Within DFT-r2SCAN, tetragonal Fe2WV [P4/mmm] is found to have an electric field gradient Vzz at V of -0.91 ×10²¹ V/m², a η of the EFG at V of 0.00, a modulus of the vanadium nuclear quadrupole coupling e²Qq/h of 1.14 MHz, a highest-frequency V NQR line of 0.245 MHz, an electric field gradient Vzz at W of 4.47 ×10²¹ V/m² and a η of the EFG at W of 0.00. Within DFT-r2SCAN, tetragonal Eu4RbF10 [I4/mmm] is found to have an electric field gradient Vzz at Rb of -7.81 ×10²¹ V/m², a η of the EFG at Rb of 0.00, a modulus of the rubidium nuclear quadrupole coupling e²Qq/h of 25.2 MHz and a highest-frequency Rb NQR line of 12.6 MHz. Within r2SCAN+rVV10, monoclinic SnH5C2PO3 [Cc] is found to have an electric field gradient Vzz at Sn of -25.6 ×10²¹ V/m², a η of the EFG at Sn of 0.19, an electric field gradient Vzz at P of -3.11 ×10²¹ V/m² and a η of the EFG at P of 0.21. Within DFT-r2SCAN, rhombohedral Sc3Tl2CsF12 [R-3m] is found to have an electric field gradient Vzz at Sc of -3.84 ×10²¹ V/m², a η of the EFG at Sc of 0.35, a modulus of the scandium nuclear quadrupole coupling e²Qq/h of 20.4 MHz and a highest-frequency Sc NQR line of 4.32 MHz. Within r2SCAN+U, orthorhombic Mn2O5P [Pnma] is found to have an electric field gradient Vzz at P of -1.60 ×10²¹ V/m² and a η of the EFG at P of 0.13. Within DFT-r2SCAN, orthorhombic AlGaCuHf [Pmmm] is found to have an electric field gradient Vzz at Hf of 5.64 ×10²¹ V/m², a η of the EFG at Hf of 0.59, a modulus of the hafnium nuclear quadrupole coupling e²Qq/h of 460 MHz, a highest-frequency Hf NQR line of 94.9 MHz, an electric field gradient Vzz at Cu of 2.93 ×10²¹ V/m² and a η of the EFG at Cu of 0.34. Within DFT-r2SCAN, BaPd2In2 [C2/m] is found to have an electric field gradient Vzz at Ba of -8.71 ×10²¹ V/m², a η of the EFG at Ba of 0.26, a modulus of the barium nuclear quadrupole coupling e²Qq/h of 49.7 MHz, a highest-frequency Ba NQR line of 25.1 MHz, an electric field gradient Vzz at Pd of 9.72 ×10²¹ V/m² and a η of the EFG at Pd of 0.53. (NO2)BF4 [P21/c] was studied in r2SCAN+rVV10, where its electric field gradient Vzz at B equals 0.022 ×10²¹ V/m², its η of the EFG at B equals 0.95, its modulus of the boron nuclear quadrupole coupling e²Qq/h equals 0.022 MHz, its highest-frequency B NQR line equals 0.012 MHz, its electric field gradient Vzz at N equals -0.48 ×10²¹ V/m² and its η of the EFG at N equals 0.36. orthorhombic Rb3EuB2O6 [Pnnm] was studied in DFT-r2SCAN, where its electric field gradient Vzz at B equals 2.59 ×10²¹ V/m², its η of the EFG at B equals 0.03, its modulus of the boron nuclear quadrupole coupling e²Qq/h equals 2.54 MHz and its highest-frequency B NQR line equals 1.27 MHz. tetragonal BiNi2S [I-42d] was studied in DFT-r2SCAN, where its electric field gradient Vzz at Ni equals -2.60 ×10²¹ V/m², its η of the EFG at Ni equals 0.59, its modulus of the nickel nuclear quadrupole coupling e²Qq/h equals 10.2 MHz, its highest-frequency Ni NQR line equals 5.37 MHz, its electric field gradient Vzz at Bi equals -48.4 ×10²¹ V/m² and its η of the EFG at Bi equals 0.00. rhombohedral PdMnBi2O6 [R3] was studied in r2SCAN+U, where its electric field gradient Vzz at Mn equals 0.88 ×10²¹ V/m², its η of the EFG at Mn equals 0.00, its modulus of the manganese nuclear quadrupole coupling e²Qq/h equals 7.01 MHz and its highest-frequency Mn NQR line equals 2.10 MHz. Within r2SCAN+U+rVV10, hexagonal V2Cs3Cl9 [P6_3/mmc] is found to have an electric field gradient Vzz at V of 7.17 ×10²¹ V/m², a η of the EFG at V of 0.00, a modulus of the vanadium nuclear quadrupole coupling e²Qq/h of 9.02 MHz and a highest-frequency V NQR line of 1.93 MHz. Within DFT-r2SCAN, trigonal TaTiP2 [P-3m1] is found to have an electric field gradient Vzz at Ti of -3.44 ×10²¹ V/m², a η of the EFG at Ti of 0.00, a modulus of the titanium nuclear quadrupole coupling e²Qq/h of 20.6 MHz, a highest-frequency Ti NQR line of 4.41 MHz, an electric field gradient Vzz at Ta of -19.8 ×10²¹ V/m² and a η of the EFG at Ta of 0.00. Within r2SCAN+U, trigonal MnCdTeO6 [P-31c] is found to have an electric field gradient Vzz at Cd of -2.54 ×10²¹ V/m², a η of the EFG at Cd of 0.00, an electric field gradient Vzz at Mn of 0.87 ×10²¹ V/m², a η of the EFG at Mn of 0.00, a modulus of the manganese nuclear quadrupole coupling e²Qq/h of 6.94 MHz and a highest-frequency Mn NQR line of 2.08 MHz. Within DFT-r2SCAN, Hf3Fe4Ge2Si2 [Immm] is found to have an electric field gradient Vzz at Fe of -4.54 ×10²¹ V/m², a η of the EFG at Fe of 0.31, an electric field gradient Vzz at Ge of 7.94 ×10²¹ V/m², a η of the EFG at Ge of 0.50, a modulus of the germanium nuclear quadrupole coupling e²Qq/h of 37.6 MHz and a highest-frequency Ge NQR line of 6.14 MHz. monoclinic TaTl2Cl4F2 [C2/m] was studied in r2SCAN+rVV10, where its electric field gradient Vzz at F equals 1.33 ×10²¹ V/m² and its η of the EFG at F equals 0.14. Within r2SCAN+rVV10, triclinic C12H11BrN2O2S [P-1] is found to have an electric field gradient Vzz at S of 17.4 ×10²¹ V/m², a η of the EFG at S of 0.59, a modulus of the sulfur nuclear quadrupole coupling e²Qq/h of 29.3 MHz, a highest-frequency S NQR line of 15.5 MHz, an electric field gradient Vzz at Br of 6.03 ×10²¹ V/m² and a η of the EFG at Br of 0.43. Within r2SCAN+rVV10, orthorhombic Bi2GaIn6 [Amm2] is found to have an electric field gradient Vzz at Ga of 2.55 ×10²¹ V/m², a η of the EFG at Ga of 0.38, a modulus of the gallium nuclear quadrupole coupling e²Qq/h of 10.5 MHz, a highest-frequency Ga NQR line of 5.39 MHz, an electric field gradient Vzz at Bi of 20.6 ×10²¹ V/m² and a η of the EFG at Bi of 0.22. Within DFT-r2SCAN, orthorhombic AuPd4La [Cmmm] is found to have an electric field gradient Vzz at La of 10.4 ×10²¹ V/m², a η of the EFG at La of 0.21, a modulus of the lanthanum nuclear quadrupole coupling e²Qq/h of 51.9 MHz and a highest-frequency La NQR line of 11.1 MHz. monoclinic RhSr2As2 [C2/m] was studied in r2SCAN+rVV10, where its electric field gradient Vzz at Rh equals 3.12 ×10²¹ V/m² and its η of the EFG at Rh equals 0.93. hexagonal InAu2La [P6_3/mmc] was studied in DFT-r2SCAN, where its electric field gradient Vzz at La equals -2.73 ×10²¹ V/m², its η of the EFG at La equals 0.00, its modulus of the lanthanum nuclear quadrupole coupling e²Qq/h equals 13.6 MHz, its highest-frequency La NQR line equals 2.91 MHz, its electric field gradient Vzz at In equals 11.6 ×10²¹ V/m² and its η of the EFG at In equals 0.00. Zn2MnCl6 [C2/c] was studied in r2SCAN+U+rVV10, where its electric field gradient Vzz at Zn equals 2.06 ×10²¹ V/m², its η of the EFG at Zn equals 0.32, its modulus of the zinc nuclear quadrupole coupling e²Qq/h equals 6.06 MHz, its highest-frequency Zn NQR line equals 1.78 MHz, its electric field gradient Vzz at Mn equals 1.25 ×10²¹ V/m² and its η of the EFG at Mn equals 0.67. orthorhombic NbC2H6SeCl5 [Cmc2_1] was studied in r2SCAN+rVV10, where its electric field gradient Vzz at Se equals -37.7 ×10²¹ V/m² and its η of the EFG at Se equals 0.61. orthorhombic ZnRuY [Pnma] was studied in DFT-r2SCAN, where its electric field gradient Vzz at Y equals 2.61 ×10²¹ V/m², its η of the EFG at Y equals 0.65, its electric field gradient Vzz at Ru equals -4.17 ×10²¹ V/m², its η of the EFG at Ru equals 0.41, its modulus of the ruthenium nuclear quadrupole coupling e²Qq/h equals 46.4 MHz and its highest-frequency Ru NQR line equals 13.5 MHz. monoclinic AgYBaTe3 [P2_1/m] was studied in r2SCAN+rVV10, where its electric field gradient Vzz at Y equals -1.95 ×10²¹ V/m² and its η of the EFG at Y equals 0.52. KBaVCl6 [P-31c] was studied in r2SCAN+U+rVV10, where its electric field gradient Vzz at K equals 0.92 ×10²¹ V/m², its η of the EFG at K equals 0.00, its modulus of the potassium nuclear quadrupole coupling e²Qq/h equals 1.34 MHz, its highest-frequency K NQR line equals 0.669 MHz, its electric field gradient Vzz at Ba equals 9.22 ×10²¹ V/m² and its η of the EFG at Ba equals 0.00. Within r2SCAN+rVV10, monoclinic Nb2SrTl2O7 [C2/m] is found to have an electric field gradient Vzz at Nb of -8.23 ×10²¹ V/m², a η of the EFG at Nb of 0.15, a modulus of the niobium nuclear quadrupole coupling e²Qq/h of 63.7 MHz and a highest-frequency Nb NQR line of 10.6 MHz. Within DFT-r2SCAN, La2MnNi2 [Immm] is found to have an electric field gradient Vzz at La of -7.41 ×10²¹ V/m², a η of the EFG at La of 0.81, a modulus of the lanthanum nuclear quadrupole coupling e²Qq/h of 36.9 MHz, a highest-frequency La NQR line of 7.35 MHz, an electric field gradient Vzz at Mn of 7.38 ×10²¹ V/m² and a η of the EFG at Mn of 0.82. Within DFT-r2SCAN, monoclinic Au4CuPd [C2/m] is found to have an electric field gradient Vzz at Pd of 1.20 ×10²¹ V/m², a η of the EFG at Pd of 0.87, a modulus of the palladium nuclear quadrupole coupling e²Qq/h of 19.1 MHz, a highest-frequency Pd NQR line of 5.16 MHz, an electric field gradient Vzz at Cu of -0.67 ×10²¹ V/m² and a η of the EFG at Cu of 0.90. Within r2SCAN+U, tetragonal Mo4UNa4O16 [I4_1/a] is found to have an electric field gradient Vzz at Na of 1.04 ×10²¹ V/m², a η of the EFG at Na of 0.62, a modulus of the sodium nuclear quadrupole coupling e²Qq/h of 2.61 MHz, a highest-frequency Na NQR line of 1.38 MHz, an electric field gradient Vzz at Mo of 3.77 ×10²¹ V/m² and a η of the EFG at Mo of 0.64. Within DFT-r2SCAN, cubic Pb2NaIO6 [Fm-3m] is found to have an electric field gradient Vzz at Na of 0.00 ×10²¹ V/m², an electric field gradient Vzz at Pb of 0.00 ×10²¹ V/m², an electric field gradient Vzz at I of 0.00 ×10²¹ V/m², an electric field gradient Vzz at O of 11.8 ×10²¹ V/m², a η of the EFG at O of 0.00 and a modulus of the oxygen nuclear quadrupole coupling e²Qq/h of 7.28 MHz. Within r2SCAN+rVV10, monoclinic RbCsSiTe3 [C2/m] is found to have an electric field gradient Vzz at Cs of 5.41 ×10²¹ V/m², a η of the EFG at Cs of 0.02, a modulus of the cesium nuclear quadrupole coupling e²Qq/h of 0.449 MHz, a highest-frequency Cs NQR line of 0.096 MHz, an electric field gradient Vzz at Rb of 2.21 ×10²¹ V/m² and a η of the EFG at Rb of 0.18.